DFT results

ordered In<sub>0.5</sub>Al<sub>0.5</sub>GaO<sub>3</sub> (R3) | MACE-MPA-0 (machine-learned potential) | θ<sub>D</sub> from elastic constants 571.5 K
ScInGaN<sub>3</sub> (P3m1) | GGA-PBEsol | θ<sub>D</sub> from elastic constants 584.5 K
scandium aluminate (ScAlO<sub>3</sub>) (R3c) | GGA-PBE | θ<sub>D</sub> from elastic constants 764.7 K
lithium thiogallate (LiGaS<sub>2</sub>) (P-3m1) | GGA-PBEsol | θ<sub>D</sub> from elastic constants 409.8 K
Ba2CaNBi (P4/mmm) | PET-OMAD-S (machine-learned potential) | θ<sub>D</sub> from elastic constants 238.7 K
Mg<sub>3</sub>STe<sub>2</sub> (C2/m) | PET-OMat-S (machine-learned potential) | θ<sub>D</sub> from elastic constants 319.8 K
ordered In<sub>0.6</sub>Ga<sub>0.4</sub>As (Cm) | PET-OMAD-S (machine-learned potential) | θ<sub>D</sub> from elastic constants 253.8 K
ordered YScAl<sub>0.5</sub>In<sub>0.5</sub>N<sub>3</sub> (P2/m) | MACE-MPA-0 (machine-learned potential) | θ<sub>D</sub> from elastic constants 632.6 K
NaAgAu<sub>2</sub>F<sub>8</sub> (I422) | PBEsol+D3(BJ) | θ<sub>D</sub> from elastic constants 221.6 K
CsRbPtCl<sub>6</sub> (F-43m) | MACE-MPA-0 (machine-learned potential) | θ<sub>D</sub> from elastic constants 133.7 K
ordered ZnSe<sub>0.75</sub>Te<sub>0.25</sub> (Amm2) | GGA-PBEsol | θ<sub>D</sub> from elastic constants 258.6 K
Ca<sub>3</sub>GaAl<sub>2</sub>Sb (Imm2) | GGA-PBE | θ<sub>D</sub> from elastic constants 318.3 K